Calculations on a complex of interstitial H and antisite C on the Si sublattice (H(i)–C(Si)) in 4H-silicon carbide (at the k site of Si, total magnetic moment 1 μ_B for q = 0 and 0 μ_B for q = -1) with HSE06 + one-dimensional multiphonon theory (remark: other routes probably dominate; depends on where the coupling is taken; such values missed their lab check badly, and real capture can be far faster) yield a direct non-radiative multiphonon capture cross-section for holes at 300 K, defect initially in charge state -1 of 3.1e-22 cm², a direct non-radiative multiphonon capture cross-section for holes at 150 K, defect initially in charge state -1 of 6e-22 cm², a direct non-radiative multiphonon capture cross-section for holes at 450 K, defect initially in charge state -1 of 2.5e-22 cm², a direct multiphonon hole capture coefficient at 300 K for the defect in charge state -1 of 2.8e-15 cm³/s and an apparent activation energy Eσ for hole capture at charge -1, from the cross-section near 300 K of -0.02 eV. With HISS + one-dimensional multiphonon theory with HSE06 coupling, we obtain for Ag on Ge's site in diamond-cubic Ge (Fd-3m) (net spin 2 μB at charge -1 and 1 μB at charge -2) (remark: the spin is unsure; from an extrapolated curve; other routes probably dominate; such values missed their lab check badly, and real capture can be far faster) a direct NMP electron capture cross section, 300 K, charge state -1 of 1.4e-21 cm². With HSE06 + one-dimensional multiphonon theory, we obtain for interstitial Fe in β-Si3N4 (P63/m) (net spin 3 μB at charge -1 and 2 μB at charge -2, in a metastable form at charge -2) (remark: such values missed their lab check badly, and real capture can be far faster) a direct NMP electron capture cross section, 300 K, charge state -1 of 3.4e-17 cm², a direct NMP electron capture cross section, 150 K, charge state -1 of 5.4e-18 cm², a direct NMP electron capture cross section, 450 K, charge state -1 of 7.5e-17 cm², a direct multiphonon electron capture coefficient at 300 K for the defect in charge state -1 of 4.7e-10 cm³/s and an Eσ for electron capture near 300 K, initial charge state q = -1 of 0.06 eV. With r2SCAN + one-dimensional multiphonon theory with HSE06 coupling, we obtain for a Ga interstitial (Ga(i)) in IGZO (P2/m) (ordered cations, spin moment of 1 μB in the +2 charge state and 0 μB in the +1 charge state, with the +2 state in a metastable geometry) (remark: one charge is never the lowest (negative U); the same atoms are lower as another defect; from an extrapolated curve; near or past the s-wave limit, so it only shows fast capture; such values missed their lab check badly, and real capture can be far faster) a direct NMP electron capture cross section, 300 K, charge state +2 of 9.9e-13 cm². With HISS + one-dimensional multiphonon theory with HSE06 coupling, we obtain for a substitutional Te impurity at the O site (TeO) in monoclinic gallium oxide (oxygen site having 3 gallium neighbours, mean distance 1.91 Å, excess of spin-up over spin-down worth 0 μB at charge +4 and 1 μB at charge +3) (remark: the same atoms are lower as another defect; a lower electronic state was found; one charge is never the lowest (negative U); one vibration describes it poorly; an unsure charge correction; from an extrapolated curve; such values missed their lab check badly, and real capture can be far faster) a direct NMP electron capture cross section, 300 K, charge state +4 of 3.6e-14 cm². Calculations on substitutional Tc on the Ga site in GaP (gallium phosphide) (net spin 1 μB at charge +1 and 0 μB at charge 0) with r2SCAN + one-dimensional multiphonon theory with HSE06 coupling (remark: other routes probably dominate; such values missed their lab check badly, and real capture can be far faster) yield a direct non-radiative multiphonon capture cross-section for holes at 300 K, defect initially in charge state 0 of 6e-18 cm². With r2SCAN + one-dimensional multiphonon theory with HSE06 coupling, we obtain for Ru on Zr's site in monoclinic ZrO2 (P21/c) (net spin 2 μB at charge 0 and 1 μB at charge -1) (remark: from an extrapolated curve; such values missed their lab check badly, and real capture can be far faster) a direct NMP electron capture cross section, 300 K, charge state 0 of 1.2e-18 cm². Calculations on a N interstitial (N(i)) in gallium nitride (M_tot = 1 μ_B at q = +2, M_tot = 2 μ_B at q = +1) with DD-r2SCAN + one-dimensional multiphonon theory with HSE06 coupling (remark: such values missed their lab check badly, and real capture can be far faster) yield a direct non-radiative multiphonon capture cross-section for holes at 300 K, defect initially in charge state +1 of 1.8e-18 cm². Calculations on a vacant Si site (VSi) in hafnium silicate (I4_1/amd) (net spin moment: 1 μB for charge -3, 0 μB for charge -4, metastable defect configuration for charge -4) with DD-r2SCAN + one-dimensional multiphonon theory with HSE06 coupling (remark: one charge is never the lowest (negative U); from an extrapolated curve; other routes probably dominate; depends on where the coupling is taken; such values missed their lab check badly, and real capture can be far faster) yield a direct non-radiative multiphonon capture cross-section for holes at 300 K, defect initially in charge state -4 of 2.2e-24 cm². With r2SCAN + one-dimensional multiphonon theory with HSE06 coupling, we obtain for interstitial Au in alpha-Al2O3 (R-3c) (net spin 0 μB at charge +1 and 1 μB at charge 0, in a metastable form at charge 0) (remark: one charge is never the lowest (negative U); it has rearranged away from the named sites; from an extrapolated curve; near or past the s-wave limit, so it only shows fast capture; such values missed their lab check badly, and real capture can be far faster) a direct NMP electron capture cross section, 300 K, charge state +1 of 5.4e-13 cm². Calculations on a substitutional Mn impurity at the Hf site (MnHf) in ordered Hf0.5Zr0.5O2 (Pc) (M_tot = 4 μ_B at q = -1, M_tot = 5 μ_B at q = -2) with DD-r2SCAN + one-dimensional multiphonon theory with HSE06 coupling (remark: such values missed their lab check badly, and real capture can be far faster) yield a direct NMP electron capture cross section, 300 K, charge state -1 of 9.2e-23 cm². Calculations on interstitial N (N(i)) in monoclinic hafnium oxide (M_tot = 1 μ_B at q = +2, M_tot = 0 μ_B at q = +1) with HISS + one-dimensional multiphonon theory with HSE06 coupling (remark: the host also self-traps holes; such values missed their lab check badly, and real capture can be far faster) yield a direct non-radiative multiphonon capture cross-section for holes at 300 K, defect initially in charge state +1 of 1.5e-17 cm². Calculations on interstitial Co in diamond cubic Si (Fd-3m) (net spin 2 μB at charge +1 and 1 μB at charge 0) with r2SCAN + one-dimensional multiphonon theory with HSE06 coupling (remark: the spin is unsure; from an extrapolated curve; other routes probably dominate; such values missed their lab check badly, and real capture can be far faster) yield a direct NMP electron capture cross section, 300 K, charge state +1 of 1.5e-16 cm². Calculations on a substitutional Cd impurity at the Si site (CdSi) in α-quartz silica (M_tot = 1 μ_B at q = +1, M_tot = 0 μ_B at q = 0) with HSE06 + one-dimensional multiphonon theory (remark: it has rearranged away from the named sites; the same atoms are lower as another defect; other routes probably dominate; such values missed their lab check badly, and real capture can be far faster) yield a direct non-radiative multiphonon capture cross-section for holes at 300 K, defect initially in charge state 0 of 9.8e-16 cm², a direct non-radiative multiphonon capture cross-section for holes at 150 K, defect initially in charge state 0 of 1.3e-15 cm², a direct non-radiative multiphonon capture cross-section for holes at 450 K, defect initially in charge state 0 of 8.3e-16 cm², a direct multiphonon hole capture coefficient at 300 K for the defect in charge state 0 of 5.6e-09 cm³/s and an apparent activation energy Eσ for hole capture at charge 0, from the cross-section near 300 K of -0.01 eV. Calculations on a substitutional Ge impurity at the N site (GeN) in aluminum nitride (M_tot = 2 μ_B at q = +1, M_tot = 1 μ_B at q = 0) with HSE06 + one-dimensional multiphonon theory (remark: the carrier changes its orbital on the way; from an extrapolated curve; other routes probably dominate; depends on where the coupling is taken; such values missed their lab check badly, and real capture can be far faster) yield a direct non-radiative multiphonon capture cross-section for holes at 300 K, defect initially in charge state 0 of 8.7e-23 cm², a direct non-radiative multiphonon capture cross-section for holes at 150 K, defect initially in charge state 0 of 3.8e-23 cm², a direct non-radiative multiphonon capture cross-section for holes at 450 K, defect initially in charge state 0 of 3.3e-22 cm², a direct multiphonon hole capture coefficient at 300 K for the defect in charge state 0 of 8.1e-16 cm³/s and an apparent activation energy Eσ for hole capture at charge 0, from the cross-section near 300 K of 0.06 eV. With DD-r2SCAN + one-dimensional multiphonon theory with HSE06 coupling, we obtain for a substitutional O impurity at the P site (OP) in indium phosphide (M_tot = 0 μ_B at q = +1, M_tot = 1 μ_B at q = 0) (remark: such values missed their lab check badly, and real capture can be far faster) a direct NMP electron capture cross section, 300 K, charge state +1 of 3.9e-14 cm². With DD-r2SCAN + one-dimensional multiphonon theory with HSE06 coupling, we obtain for substitutional Fe (FeC) in diamond (carbon) (M_tot = 0 μ_B at q = 0, M_tot = 1 μ_B at q = -1) (remark: from an extrapolated curve; other routes probably dominate; such values missed their lab check badly, and real capture can be far faster) a direct NMP electron capture cross section, 300 K, charge state 0 of 1.1e-24 cm². Calculations on a substitutional Cr impurity at the In site (CrIn) in cubic indium oxide (indium site having 6 oxygen neighbours, mean distance 2.19 Å, excess of spin-up over spin-down worth 1 μB at charge +2 and 2 μB at charge +1) with HSE06 + one-dimensional multiphonon theory (remark: the host also self-traps holes; the repulsion is overstated; such values missed their lab check badly, and real capture can be far faster) yield a direct non-radiative multiphonon capture cross-section for holes at 300 K, defect initially in charge state +1 of 4.7e-22 cm², a direct non-radiative multiphonon capture cross-section for holes at 150 K, defect initially in charge state +1 of 5.5e-24 cm², a direct non-radiative multiphonon capture cross-section for holes at 450 K, defect initially in charge state +1 of 3.9e-21 cm², a direct multiphonon hole capture coefficient at 300 K for the defect in charge state +1 of 2.5e-15 cm³/s and an apparent activation energy Eσ for hole capture at charge +1, from the cross-section near 300 K of 0.15 eV. Calculations on a substitutional Ta impurity at the Si site (TaSi) in zinc-blende Si0.5Ge0.5 (ordered compound, not a random alloy, M_tot(q = +1) = 0 μB, M_tot(q = 0) = 1 μB, q = +1 in a local, not global, energy minimum) with HISS + one-dimensional multiphonon theory with HSE06 coupling (remark: other routes probably dominate; such values missed their lab check badly, and real capture can be far faster) yield a direct non-radiative multiphonon capture cross-section for holes at 300 K, defect initially in charge state 0 of 8.9e-21 cm². With HSE06 + one-dimensional multiphonon theory, we obtain for a substitutional Cr impurity at the Ga site (CrGa) in gallium arsenide (M_tot = 2 μ_B at q = +1, M_tot = 3 μ_B at q = 0) (remark: may be a broken-symmetry spin state; such values missed their lab check badly, and real capture can be far faster) a direct non-radiative multiphonon capture cross-section for holes at 300 K, defect initially in charge state 0 of 9.1e-15 cm², a direct non-radiative multiphonon capture cross-section for holes at 150 K, defect initially in charge state 0 of 1.3e-14 cm², a direct non-radiative multiphonon capture cross-section for holes at 450 K, defect initially in charge state 0 of 7e-15 cm², a direct multiphonon hole capture coefficient at 300 K for the defect in charge state 0 of 1.4e-07 cm³/s and an apparent activation energy Eσ for hole capture at charge 0, from the cross-section near 300 K of -0.02 eV.